Calculated properties

When Ti(C6H6)2* splitting into Ti(C6H6)* and C6H6* on the (111) facet of C54-TiSi2, Si-terminated, with 7.7 CH3 per nm² preadsorbed (periodic surface cell of 1.82 square nanometres) is calculated with harmonic transition-state theory on RPBE//rev-vdW-DF2 (remark: the surface itself rearranges; may be too fast, as any rise to the separated fragments isn't counted), the log10 of the probability of reaction per impinging gas molecule at 300 °C, provided the layer does not block it is -26.9.
We ran PBEsol ΔSCF on r²SCAN geometries on a pair made of carbon-site boron and carbon-site chlorine in 4H-SiC (space group P63mc) (4H polytype, charge 0, on the C site with 4 Si at 1.88 to 1.90 Å and the C site with 4 Si at 1.89 Å, atom: Cl with 4 Si at 2.22 to 2.60 Å, part of the defect) (remark: such values missed their lab check, which had only other elements) and found that its Cl 2p XPS chemical shift vs. Cl on the C site (q = +3) is -1.62 eV.
We ran DD-RSH-CAM on Pt on Bi's site in rhombohedral Bi2Te3 (space group R-3m) (remark: a further charge may be stable; this method missed its lab check) and found that its maximum stable charge state is 1 e and its lower limit of the stable charge states is -1 e.
We ran transition-state theory on r²SCAN+rVV10 on the etch step CH2F2(g) → CH2F (on 1 As) + F (on 1 In) (CH2F2 breaking its C-F bond) on bare InAs(110) slab (lateral cell size: 1.57 nm²) (remark: not checked against measurements) and found that its log10 of the elementary-step rate per free surface site in s⁻¹ from the gas at p = 1 Torr and T = 25 °C is -7.3, its log10 of the elementary-step rate per free surface site in s⁻¹ from the gas at p = 1 Torr and T = 250 °C is -3.4, its log10 of the elementary-step rate per free surface site in s⁻¹ from the gas at p = 1 Torr and T = 600 °C is -1.1, its log10 of the rate constant in s⁻¹ for passage from the adsorbed state through the TS at 25 °C is -2.6, its log10 of the rate constant in s⁻¹ for passage from the adsorbed state through the TS at 250 °C is 3.6 and its log10 of the rate constant in s⁻¹ for passage from the adsorbed state through the TS at 600 °C is 7.0.
When the nearest metal to an H on metal at an O vacancy holding two H (charge 0) in low-density a-InGaZnO4 model with ρ = 5.24 g·cm⁻³ is calculated with r2SCAN meta-GGA (remark: such values missed their lab check; a learned potential made the glass; most sites include a lasting rearrangement of the glass), the magnitude of the ⁶⁷Zn quadrupole coupling constant C_Q, averaged over 6 sites where the metal is Zn is 24.6 MHz, the minimum magnitude of the ⁶⁷Zn quadrupolar coupling constant C_Q over 6 sites where that atom is Zn is 15.3 MHz, the max abs(C_Q) of ⁶⁷Zn over 6 sites where the atom is Zn is 34.1 MHz and the standard deviation (1σ) of the magnitude of the ⁶⁷Zn quadrupolar coupling constant C_Q over 6 Zn sites is 7.8 MHz.
When a pair made of zirconium-site titanium and interstitial fluorine in monoclinic ZrO2 (space group P21/c) (net charge -1 e) is calculated with r2SCAN meta-GGA, the Bader partial charge q on one zirconium atom lying 3.8 Å from the defect center is 2.68 e, the Bader partial charge q on one oxygen atom lying 4.4 Å from the defect center is -1.36 e and the Bader partial charge q on one oxygen atom lying 4.7 Å from the defect center is -1.35 e.
We ran r2SCAN meta-GGA on an O atom (bonded to 1 Ga and 3 Zn; 3.64 Å from the defect) at interstitial H (charge +1; as a hydroxyl; nearest metals Zn at 2.4 Å, Ga at 2.5 Å, Zn at 2.6 Å, Ga at 2.6 Å and Zn at 2.8 Å) in amorphous Ga-Zn-O with Ga:Zn = 1:5 (remark: such values missed their lab check; a learned potential made the glass) and found that its ¹⁷O quadrupole coupling constant (C_Q) is 3.75 MHz and its electric-field-gradient (EFG) asymmetry η is 0.32.
We ran transition-state theory on HSE06-D3(BJ)//r²SCAN+rVV10 on the reaction Ga(CH3)3(g) + H* → Ga(CH3)2* + CH4(g) (exchange with a surface group; the molecule's C atom bonds to the surface group's H atom, and the rest of the molecule stays on the surface) at a surface N adatom on H-covered GaN(0001) surface with (2×2) periodicity and N adatoms (1.05 nm² simulation cell) (remark: not checked against measurements; a lower path may exist) and found that its common logarithm of the rate constant in s⁻¹ for the adsorbed reactant to cross the barrier at 700 °C is 7.4, its common logarithm of the rate constant in s⁻¹ for the adsorbed reactant to cross the barrier at 900 °C is 8.4 and its common logarithm of the rate constant in s⁻¹ for the adsorbed reactant to cross the barrier at 1100 °C is 9.1.
When a short-circuited TiN(111)/Al0.67Sc0.33N(0001)/TiN(111) capacitor with a wurtzite film and Ti-terminated electrodes (8 cation planes thick, ordered alloy with zigzag chains of the rarer cation, rock-salt TiN strained to fit the film, abrupt single-domain model, with Al in place of all the outermost cations at its top interface, polarized toward the top interface) is calculated with TASK on r²SCAN+rVV10 geometries (remark: not checked against measurements; the electrode is strained by up to 5.6%), the change in conduction band offset at the top electrode relative to the stoichiometric interface is -0.04 eV.
We ran r²SCAN+rVV10 on a polar o-phase (Pca21) HfO2 (011) film with 8 layers of metal ions and vacuum on both sides (polar axis along c, 1 H2O adsorbed on each surface and 1 H⁺ transferred from the positive to the negative surface per 37 Å² cell) (remark: not checked against measurements; the bare film is only metastable) and found that its H2O uptake energy per cell with respect to the clean slab (negative values favor uptake) is -4.929 eV.
We ran r2SCAN meta-GGA on an O atom (bonded to 2 Ga and 1 Zn at 1.83 to 1.95 Å) in amorphous Ga-Zn-O with Ga:Zn = 1:2 (pristine structure from quench run 7) (remark: such values missed their lab check; a learned potential made the glass) and found that its ¹⁷O quadrupole coupling constant (C_Q) is 4.15 MHz and its electric-field-gradient (EFG) asymmetry η is 0.67.
When an O atom (bonded to 1 In and 2 Ga; 3.25 Å from the defect) at interstitial H (charge +1; as a hydroxyl; nearest metals Ga at 2.4 Å, In at 2.6 Å, Ga at 2.7 Å, Ga at 2.9 Å and Ga at 3.0 Å) in amorphous In-Ga-O with In:Ga = 1:5 is calculated with HSE06 on r²SCAN geometries (remark: such values missed their lab check; a learned potential made the glass), the ¹⁷O quadrupole coupling constant (C_Q) is 5.33 MHz.
We ran PBEsol ΔSCF on r²SCAN+rVV10 geometries on a C atom (in C6H14O3V; bonded to 3 H and C; one of 4 alike) of the adsorbed product of the step O-H* + VO(OiPr)3 → O-VO(OiPr)2* + iPrOH on hydroxylated (0001) surface of α-Al2O3 with a bridging OH density of 15.3 nm⁻² (0.73 nm⁻² coverage) (remark: its lab check passed, but had no case like this; the product may have lower forms) and found that its E_B(C 1s) (adsorbate-free surface E_vac = 0, calibrated to one experimental line) is 289.70 eV.
We ran r²SCAN-D4/SMD//B3LYP-D4 on HF attack on an In(OH)F(H2O)-NHIn(OH)2(H2O) cluster representing InN with In–N bond rupture in aqueous medium (plus 3 explicit H2O, etchant conc. 1 M, route beginning with attachment of the incoming group to the metal) (remark: this method missed its lab check; includes the metal's uptake of water; the metal may hold too few waters; forms with a further bridge, which can be much lower, were left out) and found that its Gibbs free energy of association of the separated reactants into the reactant complex at 25 °C is -73.7 kJ/mol, its activation free energy from the separated reactants to the first transition state (In–F bond formation) at 25 °C is -50.0 kJ/mol, its G(intermediate) − G(separated reactants) at 25 °C (bond intact, new non-aqua ligand on the metal) is -83.7 kJ/mol and its relative free energy of the product complex (PC) at 25 °C, with the sum of the isolated reactants set to zero is -92.4 kJ/mol.
When intact adsorbed TaCl5 on Si(100)-(2×1), with one NH2 and one H on each dimer, and every NH2 on the same side of the row (coverage 0.85 per nm²) is calculated with r²SCAN on r²SCAN+rVV10 geometries, the adsorbate-induced VL shift vs. the surface before adsorption is 0.87 eV.
We ran r2SCAN meta-GGA on a Zn atom (bonded to 4 O; 3.90 Å from the defect) at an O vacancy (charge +2; the missing O was bonded to 2 Ga and 1 Zn; nearest metals Zn at 2.5 Å, Ga at 2.9 Å, Ga at 2.9 Å, Zn at 2.9 Å and Ga at 3.1 Å) in amorphous Ga-Zn-O with Ga:Zn = 1:1 (remark: not checked against measurements; a learned potential made the glass; includes a lasting rearrangement of the glass; without the cell's charged background, about 0.2 eV higher per unit of positive charge; with the core hole its sign may differ) and found that its initial-state Zn 1s core-level binding energy shift relative to the Zn average in the defect-free film is 0.39 eV and its initial-state zinc 1s core-electron binding energy minus that of the same atom without the defect is -0.02 eV.
We ran r²SCAN on r²SCAN+rVV10 geometries on a surface Ta atom (bonded to 5 N, and to I of the adsorbate; 0.5 Å below the adsorbate-free surface's top heavy atom; one of 4 alike) beside intact adsorbed HfI4 on clean c-TaN(100) with a distorted structure (0.65 nm⁻² coverage) (remark: the thin slab distorts; the surface is metastable, as it has a lower form) and found that its ground-state Bader charge of Ta is 1.69 e, its Q_Bader of Ta (final state, incl. core-hole charge) is 1.19 e and its peak-to-peak variation of the initial-state tantalum 4f7/2 shift among like atoms is 0.12 eV.
We ran HSE06 ΔSCF on r²SCAN geometries on germanium-site palladium in argutite (GeO2) (charge 0, atom: O with 2 Ge at 1.86 to 1.89 Å and 1 Pd at 1.96 Å, 2.0 Å from the defect) (remark: such values missed their lab check) and found that its O 1s core-level binding energy shift from the defect-free crystal is -0.16 eV.
When the intermediate in the aqueous cleavage of the Si-H bond of SiH(SiH3)2-H (a cluster model of silicon) by F⁻ (no further explicit waters, etchant at 1 mol/L, associative path; at this point: adduct) is calculated with ωB97M-V/SMD//B3LYP-D4, the WBI of the Si–H bond to the leaving group is 0.89, the IAO charge on the central Si atom is 0.59 e, the IAO atomic charge on the departing H atom is -0.19 e and the Si–F Wiberg index for the newly created bond is 0.34.
When substitutional S on the Sb site at the Sb-core 90° Shockley partial in GaSb (space group F-43m) (Burgers vector 1/6⟨112⟩, line along ⟨110⟩, glide plane (111), core structure: glide set, with the double-period reconstruction, one defect per 17.3 Å of line) is calculated with HSE06 on r²SCAN geometries (remark: not checked against measurements; an electronic state is unsure), the thermodynamically stable defect charge state at the core, midgap Fermi level is -1 e and the thermodynamically stable defect charge state in bulk, midgap Fermi level is 1 e.
When the gas-phase ligand exchange Hf(N(CH3)2)3Cp + AlCl3 → Hf(N(CH3)2)3Cl + AlCpCl2 is calculated with ωB97X-D3(BJ), the r_Hf–Cl (new bond in product 1) is 2.41 Å, the Mayer bond order of the new Hf-Cl bond in the first product is 1.01, the charge on Hf in the first product from Hirshfeld population analysis is 0.65 e, the distance between the newly bonded Al and C atoms in the second product is 2.19 Å, the Mayer bond order of the new Al-C bond in the second product is 2.18 and the Hirshfeld charge of the aluminum atom in the second product is 0.46 e.
We ran transition-state theory with Eckart tunneling on ωB97M-V//ωB97X-D3(BJ) on the gas-phase silylation reaction WO2Cl2 + Si2Cl6 → WO2(SiCl3)Cl + SiCl4 (remark: not checked against measurements) and found that its log10 rate constant (cm3 molecule-1 s-1, 100 °C, high-P limit) is -48.9, its log10 rate constant (cm3 molecule-1 s-1, 200 °C, high-P limit) is -42.0, its log10 rate constant (cm3 molecule-1 s-1, 300 °C, high-P limit) is -37.4 and its log10 rate constant (cm3 molecule-1 s-1, 400 °C, high-P limit) is -34.2.
When an O atom (neighbours Ga at 1.80 Å (which has 4 O), Ga at 1.83 Å (4 O); 2.47 Å from the defect) at interstitial H (charge -1; as H on metal; nearest metals Ga at 1.6 Å, Ga at 1.6 Å, Ga at 2.9 Å, Ga at 3.0 Å and Ga at 3.3 Å) in amorphous Ga-Zn-O with Ga:Zn = 5:1 is calculated with LAK on r²SCAN geometries (remark: such values missed their lab check; a learned potential made the glass; usually not the lowest form at this charge; the sign means little, as η is near 1), the ¹⁷O quadrupole coupling constant (C_Q) is 4.69 MHz and the electric-field-gradient (EFG) asymmetry η is 0.99.
We ran HSE06 on r²SCAN geometries on an O atom (bonded to 1 In, 1 Ga and 1 Zn; 2.69 Å from the defect) at interstitial H (charge +1; as a hydroxyl; nearest metals Zn at 2.3 Å, Zn at 2.5 Å, Zn at 2.5 Å, Zn at 2.6 Å and Ga at 2.8 Å) in a-InGaZnO (In:Ga:Zn = 2:1:3) (remark: such values missed their lab check; a learned potential made the glass) and found that its ¹⁷O quadrupole coupling constant (C_Q) is 4.13 MHz.